DFT results

Compound  Case  Theory  Remark  Result
Bi-substituted SiGe (F-43m, 3.12% Bi occupancy on the Si site, 7.3×10²⁰ cm⁻³)  long-range-ordered alloy, regularly spaced neutral dopants, constrained to the pristine r2SCAN cell, no SO coupling  HSE06 on r²SCAN geometries  not checked against measurements  Fermi level above the conduction band edge (undoped host with as many electrons in jellium) 0.244 eV
heavily arsenic-doped 3C-SiC (F-43m) with 1.56% carbon-site substitution (7.6×10²⁰ cm⁻³)  periodic dopants in charge state q = 0, undoped lattice parameters from r2SCAN, w/o SOC  TASK on r²SCAN geometries  not checked against measurements  Fermi level above the conduction band edge (undoped host with as many electrons in jellium) 0.451 eV
heavily doped Si (Fd-3m) with Te substituting for 1.85% of the host atoms (9.2×10²⁰ cm⁻³)  periodic dopants in charge state q = 0, undoped lattice parameters from r2SCAN, w/o SOC  HSE06 on r²SCAN geometries  not checked against measurements  Fermi level above the conduction band edge 0.377 eV
ZnO (space group P63mc) doped with 2.6×10²¹ cm⁻³ H (6.25% of the O sublattice)  non-SOC calculation, ordered array of charge-neutral dopants, undoped r2SCAN cell parameters, dopant point group 3m  LAK on r²SCAN geometries  not checked against measurements; another form is close in energy, and other methods may prefer it  Fermi level above the conduction band edge (undoped host with as many electrons in rigid bands) 1.737 eV; density of states at the Fermi level (undoped host with as many electrons in rigid bands) 3.3e+21 per eV per cm³